DFT results

crystal; system; theory; remark; binding energy (positive if bound) relative to interstitial F 4.9 Å into the GaN (Fermi level at the VBM of GaN) [eV]
N vacancy with added F near the interface of SiO2 on the polar faces of GaN; 1.3 Å deep in GaN, interface 1, Ga-face (0001) GaN/SiO2; r²SCAN; "one site in one model; the defect moves or rebonds away from this site; includes a wider rearrangement of the stack; its rebonding leaves an atom further out short of a bond; its depth differs with its charge; an unsure charge correction; not checked against measurements"; 2.08